| Compound | Symmetry | Case | Theory | Remark | Work function [eV] |
|---|---|---|---|---|---|
| hexagonal Cu3Co2Ti3 | P-62m | (10-10) surface, t_film = 11.2 Å | r2SCAN+rVV10 | - | 4.0 |
| tetragonal NbY4N5 | I4 | (110) surface, t_film = 15.8 Å | DFT (PBEsol) | - | 1.8 |
| orthorhombic Ir5Cr | Cmmm | (010) surface, t_film = 11.4 Å | HSE06 hybrid DFT | doubtful | 5.4 |
| tetragonal CoRuScP2 | I-4m2 | (100) surface, t_film = 7.6 Å | r2SCAN meta-GGA | - | 4.4 |
| tetragonal Al6Ag | I4/mmm | (101) surface, t_film = 8.6 Å | DFT-LDA | - | 3.9 |
| Sn2HfS3Se3 | - | neutral S vacancy (next to 1 Hf and 2 Sn) in a sheet, periodic cell with 27 atoms | rVV10 | doubtful | 5.2 |
| GeGaSbSe | - | In substituting for Ge in a sheet, 1 in 9 | DFT (PBEsol) | doubtful | 4.8 |
| tetragonal TiScO | P4/nmm | (110) surface, t_film = 8.9 Å | LDA+U | - | 3.4 |
| Ni2Pt | - | thin film exposing the (010) face, thickness ~11 Å, Pd replacing the outermost Ni atoms | DFT-LDA | - | 5.7 |
| PdAuSn | I4mm | (110) surface, 10.0 Å film | DFT-LDA | - | 4.9 |
| orthorhombic RhLaCa2 | Cmcm | (110) surface, t_film = 11.2 Å | r2SCAN+SOC | - | 2.8 |
| monoclinic CuPtLa3 | C2/m | (010) surface, t_film = 8.1 Å | HSE06 hybrid DFT | - | 2.8 |
| W4Mo | I4/m | (100) surface, 7.0 Å film | DFT (PBEsol) | - | 4.4 |
| perovskite CrCaO3 | - | (001) surface, t_film = 10.5 Å | r2SCAN meta-GGA | not the ground state | 5.1 |
| HfTaB4 | P6/mmm | (11-20) surface, 7.8 Å film | HSE06 hybrid DFT | - | 5.0 |
| orthorhombic PdPt4Zr | Cmcm | (010) surface, t_film = 11.9 Å | DFT-LDA | - | 4.8 |
| CuPt2Hf | - | thin film exposing the (100) face, ~8 Å thick ({110} of the parent tetragonal lattice) | optB88-vdW | - | 4.9 |
| tetragonal Pd2Y3 | P4/mbm | (100) surface, t_film = 7.7 Å | r2SCAN meta-GGA | - | 3.2 |
| tetragonal FeNi3 | P4/nmm | (100) surface, t_film = 3.7 Å | BLYP | - | 3.8 |
| rhombohedral CuRh3 | R-3m | (11-20) surface, t_film = 8.0 Å | r2SCAN+SOC | - | 4.4 |
| monoclinic Pd8As2P | C2/m | (100) surface, t_film = 20.2 Å | optB88-vdW | - | 4.8 |
| tetragonal InAgAu2 | I-4m2 | (100) surface, t_film = 10.2 Å | DFT-LDA | - | 4.8 |
| tetragonal Pd8Mo | I4/mmm | (110) surface, t_film = 11.6 Å | r2SCAN meta-GGA | - | 4.8 |
| Ti2VSi2Ge | Cmmm | (010) surface, 10.7 Å film | r2SCAN meta-GGA | - | 3.8 |